First-principles data

1. lanthanum(III) oxide (La2O3) [R-3c], (0001) surface, 5.1 Å thick film: HISS+SOC electron affinity 0.74 eV [experimental value: La2O3 (P-3m1): electron affinity 1.9 eV]
2. CoAuF6, neutral F vacancy (V_{F}) (site 2 of 3) in a sheet, 32-atom supercell: hybrid DFT (HSE06) (remark: doubtful) electron affinity 7.36 eV
3. GaRuSr4O8 [Cmmm], neutral O vacancy (V_{O}) (next to 1 Ga), 28-atom supercell: HSE12s (remark: not the ground state; doubtful) computed maximum bandgap in the neighbourhood of the Fermi energy 2.098 eV
4. SbSeCl [R-3m], Sn incorporated on the Sb sublattice (Sn_{Sb}), 1/8 substitution: HISS (remark: doubtful: the moment doesn't fit the electron count, so bands are partly filled on this k-mesh) computed maximum bandgap in the neighbourhood of the Fermi energy 0.502 eV, computed HOMO-LUMO energy gap ΔE_HL 0.000 eV, total magnetization of the cell 0.500 Bohr magnetons, maximum spin magnetic moment on a single atom 0.126 Bohr magnetons
5. AuIrTi, (100) thin film, slab thickness of about 13 Å, indexed in the ordered cell, Au atoms nearest the surface replaced with Cu: DFT (PBEsol) mean nearest-neighbor separation 2.589 Å, thickness excluding van der Waals radii 11.30 Å, substituent–host NN distance in the slab 2.611 Å
6. Ga2Zn2Y [P4/nmm]: hybrid DFT (HSE06) near-Fermi-level density of states (DOS, window half-width ≈ 0.2 eV) 0.196 states/eV per atom
7. (110)-oriented ZnRhSc2 surface [P4/mmm], 9.1 Å thick film: DFT (r2SCAN) near-Fermi-level density of states (DOS, window half-width ≈ 0.2 eV) 0.725 states/eV per atom
8. Na2Ba2UO2S4 [P-1], Li substituting for Na, 1 in 8: DFT (r2SCAN) cell length a 6.416 Å, b-axis length 6.682 Å, lattice parameter c 6.765 Å, mean nearest-neighbor distance d_NN of the dopant site 2.154 Å, ΔV/V (per-atom volumes) -0.678 %
9. Ga4PAsSb2 [Amm2], neutral interstitial Ga (Ga_{i}), 32-atom supercell: DFT (r2SCAN) computed maximum bandgap in the neighbourhood of the Fermi energy 0.461 eV, computed HOMO-LUMO energy gap ΔE_HL 0.000 eV
10. Hg3Cd3S2Se4 [P1]: DFT (r2SCAN) (remark: doubtful: the gap is so narrow that the bands may be inverted) CBM effective mass 0.03 m₀
11. rhenium(VI) oxide (ReO3) [P6/mmm], (10-10) surface, 9.3 Å thick film: HSE12s+SOC workfunction 7.25 eV [experimental value: ReO3 (Pm-3m): work function 6.75 eV (polycrystalline thin film)]
12. Mo3ZrS7Cl [P1], middle pair: DFT (r2SCAN) near-Fermi-level density of states (DOS, window half-width ≈ 0.4 eV) 0.162 states/eV per atom